We ran r2SCAN on an O atom (bonded to 2 In and 1 Ga at 1.83 to 2.20 Å) in amorphous In-Ga oxide (In:Ga = 2:1) (defect-free, quenched sample 1) (remark: such values missed their lab check; a learned potential made the glass) and found that its quadrupole coupling C_Q of ¹⁷O is 5.34 MHz and its field-gradient asymmetry η is 0.26.

When PbZrO3 (R3c) is calculated with PBEsol (remark: this method missed its lab check), the computed band gap is 2.95 eV.